Within vdW-DF2, SnBiSe3 (R-3, rhombohedral) (biaxial ε∥ = +0.8%, (0001) plane) is found to have a theoretical band gap of 0.00 eV.
Ba2CaMgCd2Bi2As2 (Cm, monoclinic) was studied in HSE06, where its theoretical band gap equals 0.58 eV.